| Compound | Space group | Case | Functional | Remark | Result |
|---|---|---|---|---|---|
| ZnGa2Se2S2 | C2 | - | r2SCAN+D4 | - | hole mass (harmonic mean over directions) 0.430 m_e; energy of mixing from ZnGa2Se4 and ZnGa2S4 in the I-42m structure 4.191 meV/atom |
| zinc cadmium telluride (Zn₂CdTe₃) | Cmc2₁ | - | vdW-DF3-opt1 | - | hole mass (harmonic mean over directions) 0.192 m_e |
| scheelite NbLuO₄ | - | - | N12 | - | hole mass (harmonic mean over directions) 2.117 m_e |
| barium titanium palladium oxide (Ba₂TiPdO₆) | Fm3̄m | - | HLE17 | doubtful | hole mass (harmonic mean over directions) 4.046 m_e |
| InSb₃STe₃Se₂ | Cm | - | rVV10 | doubtful | hole mass (harmonic mean over directions) 0.349 m_e |
| cesium gold copper arsenide (Cs₄AuCuAs₂) | C2/m | - | r²SCAN | - | hole mass (harmonic mean over directions) 1.070 m_e |
| K2Li4AsSb | Pmm2 | - | TASK | doubtful | hole mass (harmonic mean over directions) 0.511 m_e |
| La2YCuO6 | P2/m | - | r2SCAN+D3(BJ) | - | hole mass (harmonic mean over directions) 2.310 m_e |
| strontium palladium chloride (SrPdCl₄) | I4/mcm | - | HSEsol | - | hole mass (harmonic mean over directions) 1.859 m_e; shear modulus (Hill average) 15.62 GPa; Young's modulus (Hill average) 41.58 GPa; elastic constant C11 54.77 GPa; elastic constant C12 32.53 GPa; elastic constant C13 30.93 GPa |
| zinc tin selenide (Zn₂SnSe₄) | I4̄2m | - | SG4 | - | hole mass (harmonic mean over directions) 0.246 m_e |
| Al2In2P2AsSb | P1 | - | SOGGA | - | hole mass (harmonic mean over directions) 0.159 m_e; energy of mixing from In4P2AsSb and Al4P2AsSb in the I-4 structure -1.569 meV/atom |
| TlLi₂AsO₄ | I4̄2m | - | r²SCAN | - | hole mass (harmonic mean over directions) 1.164 m_e |
| calcium hafnium zirconium nitride (Ca₃HfZr₂N₆) | C2/m | - | GGA-PBEsol | - | hole mass (harmonic mean over directions) 0.390 m_e; shear modulus (Hill average) 134.6 GPa; Young's modulus (Hill average) 322.1 GPa; highest zone-centre vibration of the computed cell 608.3 cm⁻¹; energy of mixing from CaHfN2 and CaZrN2 in the R-3m structure 0.623 meV/atom; Poisson's ratio (Hill average) 0.196 |
| sodium strontium lanthanum selenide (NaSr₂LaSe₄) | P2/m | - | GGA-PBEsol | - | hole mass (harmonic mean over directions) 0.613 m_e; shear modulus (Hill average) 26.71 GPa; Young's modulus (Hill average) 66.86 GPa; Poisson's ratio (Hill average) 0.252; longitudinal speed of sound in a polycrystal 4.119 km/s |
| cadmium platinum hydride (CdPtH₆) | R3̄ | - | rSCAN | - | hole mass (harmonic mean over directions) 0.428 m_e |
| In2Ga2S5Se | C2 | - | r²SCAN | - | hole mass (harmonic mean over directions) 0.716 m_e |
| Ca3NF3 | Pm-3m | - | DFT-LDA | - | hole mass (harmonic mean over directions) 0.601 m_e; shear modulus (Hill average) 60.78 GPa; Young's modulus (Hill average) 149.3 GPa; elastic constant C11 205.0 GPa; elastic constant C12 34.73 GPa |
| calcium magnesium phosphide (CaMg₅P₄) | P3̄m1 | - | vdW-DF3-opt2 | - | hole mass (harmonic mean over directions) 0.318 m_e; shear modulus (Hill average) 34.96 GPa; Young's modulus (Hill average) 88.04 GPa; elastic constant C11 116.2 GPa; elastic constant C12 48.96 GPa |
| Ba2CdSb2 | Cmc21 | - | r²SCAN | - | hole mass (harmonic mean over directions) 0.280 m_e |
| KBeAs | P-6m2 | - | GGA-PBEsol | - | hole mass (harmonic mean over directions) 0.370 m_e; shear modulus (Hill average) 31.51 GPa; Young's modulus (Hill average) 75.63 GPa; elastic constant C11 124.6 GPa; elastic constant C12 29.23 GPa |
| BeSiBi₂ | I4̄2d | - | HSE | - | hole mass (harmonic mean over directions) 0.090 m_e |
| PbSb2O6-type CaSb₂O₆ | - | ε_biax = -4.5% in the (0001) plane | GGA-PBEsol | doubtful | hole mass (harmonic mean over directions) 2.212 m_e |
| Lu₂Si₂O₇ | P2₁/c | - | r2SCAN+D3(BJ) | doubtful | hole mass (harmonic mean over directions) 1.889 m_e |
| Ag2PbSe2O8 | R-3m | - | GGA-PBEsol | doubtful | hole mass (harmonic mean over directions) 3.616 m_e |
| InLiNa₂Br₂Cl₄ | P1 | - | TASK | doubtful | hole mass (harmonic mean over directions) 5.509 m_e |
| Zn₂MgS₂Se | I4̄m2 | - | GGA-PBEsol | - | hole mass (harmonic mean over directions) 0.409 m_e; shear modulus (Hill average) 26.08 GPa; Young's modulus (Hill average) 69.25 GPa; elastic constant C11 111.9 GPa; elastic constant C12 33.62 GPa |
| ordered In₀.₄Ga₀.₆N | Imm2 | - | r²SCAN | - | hole mass (harmonic mean over directions) 0.921 m_e; shear modulus (Hill average) 83.35 GPa; Young's modulus (Hill average) 214.6 GPa; Poisson's ratio (Hill average) 0.287; Vickers hardness (empirical estimate) 12.59 GPa |
| CaRbSbI₆ | P312 | - | GGA-PBEsol | doubtful | hole mass (harmonic mean over directions) 5.729 m_e |
| ordered BeSe₀.₅Te₀.₅ | I4̄2d | - | r²SCAN | - | hole mass (harmonic mean over directions) 0.424 m_e; shear modulus (Hill average) 48.69 GPa; Young's modulus (Hill average) 118.2 GPa; elastic constant C11 116.1 GPa; elastic constant C12 44.91 GPa |
| BiLaNa₂Te₂S₂ | P2/m | - | MS2 | doubtful | hole mass (harmonic mean over directions) 0.500 m_e |
| ScAl4Sb5 | I-4 | - | r²SCAN | - | hole mass (harmonic mean over directions) 0.465 m_e |
| CuC₂N₃ | Cmcm | - | rVV10 | doubtful | hole mass (harmonic mean over directions) 1.094 m_e |